Simulation summary

Within RPA@r2SCAN, InScS₂ [R3m] is found to have an energy of formation of -1.57 eV per atom.
Within DFT (r2SCAN), Sc₈AsP₅Te₂ [Immm] is found to have an energy of formation of -1.60 eV per atom.
Within BEEF-vdW, ZnPdCoO₄ [Imma] (remark: doubtful: it includes the strain energy of another functional's geometry) is found to have an energy of formation of -0.87 eV per atom.
Within BEEF-vdW, Al₈Ag₂Ni₃Rh₃ [P4/mmm] is found to have an energy of formation of -0.59 eV per atom.